With PBEsol+SOC, we obtain for HfV3 in Fm-3m a density of states within about 0.4 eV of the Fermi energy of 1.766 states/eV per atom.
Calculations on a neutral O interstitial in BaW4O12 in #229 (34-atom simulation cell) with r2SCAN+SOC yield a density of states within about 0.4 eV of the Fermi energy of 0.362 states/eV per atom.
With PBEsol, we obtain for a neutral Pd vacancy in Sc4Ru3Pd in P4/mmm (32-atom cell, from the pure elements) a ΔEf of 2.38 eV.
With rev-vdW-DF2, we obtain for Hf2PtSe4TeS in #8 an atomic volume of 23.9 A^3/atom.
Calculations on LaYRu2Si2 in #99 with PBEsol yield a bulk elastic modulus of 92 GPa.
Calculations on a Ca2Mg6Y(10-10) slab in #191 (7.9 Å thick layer) with LDA (remark: doubtful) yield a density of states within about 0.2 eV of the Fermi energy of 1.067 states/eV per atom.
With r2SCAN, we obtain for La2NiAu2 in #12 a density of states within about 0.2 eV of the Fermi energy of 0.569 states/eV per atom.
Calculations on a RbCa2Cl5(100) slab in #71 (6.3 Å thick layer) with BLYP+D3(BJ) yield an ionization energy of 5.86 eV.
With HSE06, we obtain for Sc substituting for W in triclinic CuWO4 in P-1 (1 in 4) (remark: not the ground state) a substitution energy of 3.28 eV.
With r2SCAN, we obtain for MoNi2Si2 in #127 a density of states within about 0.4 eV of the Fermi energy of 0.211 states/eV per atom.
With BEEF-vdW, we obtain for Sc incorporated on the Y sublattice (3-fold site) in Y5Ir2Pb in #69 (1 of 20 replaced) a density of states within about 0.4 eV of the Fermi energy of 0.961 states/eV per atom.
With TASK, we obtain for YLuSb2O8 in #5 an average electron effective mass of 0.47 mₑ.